{"formula": "B4C", "sg": "Cm", "case": "interstitial W", "xc": "G₀W₀@r2SCAN + r2SCAN relaxation energies", "remark": "a lower state may be missing; spin-orbit coupling matters here, and is left out; less sure for a partly filled d or f shell; the host's gap may be too narrow; not converged with the cell's size; not checked against measurements", "(0/−1) thermodynamic transition level above the valence band edge [eV]": 2.73, "(−1/−2) thermodynamic transition level above the valence band edge [eV]": 3.26}
{"formula": "MoO2Br2* → MoO2Br* + Br* on O-precovered, Si-terminated tetragonal MoSi2(112) (12.1 O/nm²)", "case": "A = 1.24 nm²", "xc": "harmonic transition-state theory on r2SCAN+rVV10//rev-vdW-DF2", "remark": "the same calculation in rev-vdW-DF2 missed its lab check on clean surfaces' barriers; the layer has a lower arrangement that the search missed; the surface itself rearranges; the layer rearranges into a higher form than its reference, and a lower one may exist; may include a further rebuilding of the surface", "log10(sr) at 300 °C, with sr the reactive sticking coefficient without blocking by the layer": -5.4}